Computed values

When the (001) surface of Na2S in Pnma (16.6 Å film) is calculated with HSE06@PBE, the valence band maximum below the vacuum level is 4.68 eV.